crystal	symmetry	system	functional	remark	atomic spin population (Voronoi partitioning) [electrons]
HfO2	Pca21	Zr on Hf's site next to a vacancy of O, charge -1, spin 1/2, on the O site with 4 Hf at a mean 2.18 Å, about C1 symmetry, nucleus: Zr with 6 O at 2.10 to 2.42 Å, part of the defect and with the most spin	r2SCAN on HSE06 geometries	the electron may be partly the host's own	0.360
monoclinic ZrO2	-	Os substitutional on Zr (Os_Zr), charge -3, spin 1/2, about C1 symmetry, nucleus: Os with 4 O at 1.97 to 2.09 Å and 1 Zr at 2.64 Å, part of the defect and with the most spin	DD-PBE0 on HSE06 geometries	this charge is never the stable one	0.898
4H-SiC	P63mc	F on C's site next to Ti on Si's site, 4H polytype, charge 0, spin 1/2, on the hexagonal site of Si and the quasi-cubic site of C, about Cs symmetry, nucleus: Si with 4 C at 1.86 to 1.91 Å, 3.09 Å from the atom with the most spin, mean of 2 alike	r2SCAN on HSE06 geometries	-	0.011
ordered Hf0.5Zr0.5O2	Pc	La–F complex (La_Hf–F_O), polar orthorhombic phase, Hf and Zr in alternate (001) planes, charge +1, spin 1/2, on the O site with 1 Hf and 2 Zr at a mean 2.11 Å, about C1 symmetry, nucleus: Hf with 7 O at 2.02 to 2.27 Å, 2.1 Å from the atom with the most spin	PBEsol on HSE06 geometries	a lower, rearranged state exists	-0.008
wurtzite GaN	-	Cd–Cd complex (Cd_Ga–Cd_Ga), charge -1, spin 1/2, about Cs symmetry, nucleus: Cd with 4 N at 2.15 to 2.19 Å, part of the defect, 2.19 Å from the atom with the most spin, the higher in isotropic coupling's size of 2 such	r2SCAN on HSE06 geometries	-	0.032
c-Si	-	Mn–Ga complex (Mn_i–Ga_Si), charge +1, spin 5/2, about C3v symmetry, nucleus: Si with 4 Si at 2.36 to 2.42 Å and 1 Mn at 2.82 Å, 2.82 Å from the atom with the most spin, mean of 3 alike	DD-PBE0 on HSE06 geometries	-	0.040
α-Al2O3	R-3c	interstitial Co, charge +1, spin 1, about S6 symmetry, nucleus: Al with 6 O at 1.84 to 1.97 Å, 3.68 Å from the atom with the most spin, mean of 6 alike	r2SCAN on HSE06 geometries	-	0.002
HfSiO4	I4_1/amd	N–B complex (N_O–B_Si), charge +3, spin 1/2, about C1 symmetry, nucleus: Si with 4 O at 1.62 to 1.64 Å, 3.06 Å from the atom with the most spin	PBEsol on HSE06 geometries	-	0.001
hexagonal La2O3	P-3m1	vacancy–Si complex (Vac_La–Si_La), charge -1, spin 1/2, about C1 symmetry, nucleus: Si with 4 O at 1.63 to 1.68 Å and 1 La at 3.25 Å, part of the defect, 3.85 Å from the atom with the most spin	HSE06	this charge is never the stable one	0.000